Calculated properties

[GW (G0W0 from r²SCAN)] B1 Cs1 Na2 O3 (space group Pmmn, #59): calculated least direct gap = 6.72 eV, quasiparticle weight at valence top = 0.79, quasiparticle weight at conduction bottom = 0.87, calculated band gap with spin-orbit coupling = 6.64 eV, calculated least direct gap with spin-orbit coupling = 6.72 eV
[r²SCAN] Y2Ni3RuP4 (space group P-4m2), 99Ru Mössbauer spectrum: isomer shift against Ru metal (Ru) = -0.40 mm/s, quadrupole coupling (Ru) = -0.59 mm/s, field gradient Vzz (Ru) = -7.57 ×10²¹ V/m², field gradient's asymmetry (Ru) = 0.00
[r²SCAN+rVV10] Br9 Rb3 Tl2 (space group P-3m1, #164): band centre from the valence band top (filled shells, Br 4p) = -1.17 eV
[r²SCAN] V5Mo2 (space group C2/m): unscreened plasma energy of free electrons = 5.07 eV, least unscreened plasma energy over polarisations = 4.99 eV, lowest plasmon = 10.92 eV, plasmonic quality −ε1/ε2 at 633 nm = 0.05, sunlight absorbed by an opaque piece = 34 %, daylight through a 10 nm film = 16 %